First-principles data

According to rev-vdW-DF2, the reaction Ta(N(CH3)2)4N* → Ta(N(CH3)2)4* + N* on N-terminated ε-TaN(10-11) (remark: the saddle has no imaginary mode on a rigid slab; the barrier may be too low, as DFT didn't follow the whole path) has a Ta-N distance in the transition state (breaking bond) of 3.51 Å, a net Bader charge on the adsorbate in the transition state of -1.08 e and a zero-point correction to the forward barrier of -0.03 eV.